First-principles data

At the r2SCAN+rVV10 level, P6₃/mmc PtSb (101̄1) on top of Fm3̄m Cu (100), fit 3 shows an interfacial work of separation of 2.45 J/m², a shortest interatomic distance across the interface of 2.47 Å and a ΔΦ (film relative to the substrate) of 0.166 eV.
According to r2SCAN+rVV10, Fm-3m ZrO2(110) on R-3 MgTiO3(01-12), fit 2 has an interfacial work of separation of 2.12 J/m², a shortest interatomic distance across the interface of 1.79 Å and an interface dipole of -0.961 eV.
According to r2SCAN+rVV10, Fm-3m PbSe(110) on I4/mcm Ba3SiO5(112) has an interfacial work of separation of 0.548 J/m², a shortest interatomic distance across the interface of 2.26 Å and an interface dipole of 1.63 eV.
At the r2SCAN+rVV10 level, Pnma Nb₂C (011) on top of Pnnm RuAs₂ (010) (remark: this method failed a lab check: work of separation) shows an interfacial work of separation of 2.83 J/m².
According to r2SCAN+rVV10, I4/mcm Ta2B(101) on Cmcm Sr2Ta2O7(010) (remark: this method failed a lab check: work of separation) has an interfacial work of separation of 2.28 J/m².
According to r2SCAN+rVV10, Cmce BaB₂Se₆ (001) on top of P4̄3m Cu₃TaTe₄ (100) has an interfacial work of separation of 0.435 J/m², a shortest interatomic distance across the interface of 2.31 Å and an interface dipole of 0.00529 eV.
According to r2SCAN+rVV10, P6/mmm NbB₂ (0001) on top of Fm3̄m TaN (100) has an interfacial work of separation of 3.95 J/m², a shortest interatomic distance across the interface of 2.18 Å and a ΔΦ (film relative to the substrate) of 1.59 eV.
According to r2SCAN+rVV10, R-3 CaMgC2O6(10-14) on P4/mbm KAlF4(001) has an interfacial work of separation of 0.243 J/m², a shortest interatomic distance across the interface of 2.62 Å and an interface dipole of 0.536 eV.